First-principles data

r2SCAN on HSE06 geometries gives Be on Si's site next to vanadium (V, which isn't a vacancy) on Si's site in 4H-SiC (space group P63mc) (4H polytype, charge -2, spin 1/2, on the hexagonal site of Si and the quasi-cubic site of Si, about Cs symmetry, nucleus: Be with 4 C at 1.88 to 1.96 Å, part of the defect, 2.9 Å from the atom with the most spin) an isotropic hyperfine coupling constant for ⁹Be of 0.54 MHz, an axial component b of the beryllium-9 hyperfine tensor (A∥ = A_iso + 2b) of -0.41 MHz, a CQ(⁹Be) of 0.47 MHz and a spin density integrated over the atom's Voronoi cell of -0.006 electrons. r2SCAN on HSE06 geometries predicts that Be on C's site next to Si on C's site in C (space group Fd-3m) (charge -1, spin 1/2, about C3v symmetry, nucleus: Be with 3 C at 1.61 Å and 1 Si at 1.86 Å, part of the defect, 1.86 Å from the atom with the most spin) has an isotropic hyperfine coupling constant for ⁹Be of -16.1 MHz, an axial component b of the beryllium-9 hyperfine tensor (A∥ = A_iso + 2b) of -5.32 MHz, a CQ(⁹Be) of 1.61 MHz and a spin density integrated over the atom's Voronoi cell of 0.225 electrons. PBEsol on HSE06 geometries predicts that Be on Al's site in alpha-Al2O3 (space group R-3c) (charge +1, spin 1, about C1 symmetry, nucleus: Be with 3 O at 1.58 to 1.60 Å, part of the defect, 2.8 Å from the atom with the most spin) has an isotropic hyperfine coupling constant for ⁹Be of 0.20 MHz, an axial component b of the beryllium-9 hyperfine tensor (A∥ = A_iso + 2b) of -0.19 MHz, a CQ(⁹Be) of 2.04 MHz and a spin density integrated over the atom's Voronoi cell of -0.002 electrons. DD-PBE0 on HSE06 geometries gives a beryllium interstitial (Be(i)) in diamond cubic Si (charge +1, spin 1/2, about D3d symmetry, nucleus: Be with 6 Si at 2.29 to 2.30 Å, part of the defect and with the most spin) an isotropic hyperfine coupling constant for ⁹Be of -12.9 MHz, an axial component b of the beryllium-9 hyperfine tensor (A∥ = A_iso + 2b) of -3.62 MHz, a CQ(⁹Be) of 0.33 MHz and a spin density integrated over the atom's Voronoi cell of 0.324 electrons. DFT-HSE06 predicts that the complex formed by beryllium at the aluminum position and germanium at the aluminum position (Be(Al)–Ge(Al)) in wurtzite AlN (space group P63mc) (charge -1, spin 1/2, about Cs symmetry, nucleus: Be with 4 N at 1.79 to 1.84 Å, part of the defect, 3.15 Å from the atom with the most spin) (remark: this charge is never the stable one) has an isotropic hyperfine coupling constant for ⁹Be of -2.79 MHz, an axial component b of the beryllium-9 hyperfine tensor (A∥ = A_iso + 2b) of -0.47 MHz, a CQ(⁹Be) of 0.05 MHz, a spin density integrated over the atom's Voronoi cell of 0.013 electrons, a l = 0 projected spin population in the atom's PAW sphere of 0.002 electrons and a spin-up minus spin-down p occupation in the atom's PAW sphere of 0.005 electrons. r2SCAN on HSE06 geometries gives Be on Ga's site next to Li on Ga's site in β-Ga2O3 (space group C2/m) (charge 0, spin 1/2, on the Ga site with 4 O at a mean 1.84 Å and the Ga site with 4 O at a mean 1.84 Å, about C1 symmetry, nucleus: Be with 3 O at 1.61 to 1.65 Å, part of the defect, 3.09 Å from the atom with the most spin) an isotropic hyperfine coupling constant for ⁹Be of 2.21 MHz, an axial component b of the beryllium-9 hyperfine tensor (A∥ = A_iso + 2b) of -0.72 MHz, a CQ(⁹Be) of 1.62 MHz and a spin density integrated over the atom's Voronoi cell of -0.003 electrons.